| Crystal | Symmetry | Case | Functional | ΔEf [eV per atom] | experiment |
|---|---|---|---|---|---|
| BiRhTe | Pca2_1 | - | r2SCAN meta-GGA | -0.41 | - |
| Cl6LuNaRb2 | I4/m | - | GGA-PBE | -2.13 | - |
| CmB12 | Fm-3m | - | r2SCAN meta-GGA | -0.23 | - |
| Na2O8TeTi2 | C2/m | - | r2SCAN+rVV10 | -2.43 | - |
| AgAuRb2 | Fm-3m | - | r2SCAN meta-GGA | -0.07 | - |
| CsV4Sb12 | Im-3 | no spin | r2SCAN meta-GGA | 0.08 | - |
| AgLaSb2 | P4/nmm | - | r2SCAN meta-GGA | -0.85 | - |
| KNa2Ni3O6 | C2/m | - | r2SCAN+U | -1.31 | - |
| NaNi2AlO6 | C2/c | - | r2SCAN+rVV10 | -1.73 | - |
| CsSbF6 (caesium hexafluoroantimonate) | R-3m | - | GGA-PBE | -2.57 | - |
| MgO5PV | C2/c | - | GGA-PBE | -2.40 | - |
| Li3N (trilithium nitride) | P-3c1 | - | r2SCAN meta-GGA | -0.44 | Li3N (P6/mmm): formation enthalpy -164.4 kJ/mol (298 K) |
| B6Rh8Sr3 | Fmmm | - | r2SCAN meta-GGA | -0.63 | - |
| Au3CsRb2Te3 | R-3c | - | r2SCAN+rVV10 | -0.73 | - |
| AsPdS | P2_13 | - | r2SCAN meta-GGA | -0.41 | - |
| Ba2H12Y5 | I4/mmm | - | r2SCAN meta-GGA | -0.69 | - |
| F39K35 | P2/m | spin-unpolarized | r2SCAN+rVV10 | -2.80 | - |
| Li4SiS4 (lithium orthothiosilicate) | I-42m | - | r2SCANh | -1.31 | - |
| Zr4Sb5 | P63/mcm | - | r2SCAN+rVV10 | -0.59 | - |
| CeIrSi | P2_13 | - | GGA-PBE | -0.90 | - |
| Mn2CoSb | F-43m | - | r2SCAN meta-GGA | 0.02 | - |
| SiTa2Te4 | P2_1/c | - | r2SCAN meta-GGA | -0.45 | - |
| IrScSi | Pnma | - | GGA-PBE | -1.14 | - |
| GeO5Pb3 | P1 | - | r2SCAN+rVV10 | -1.51 | - |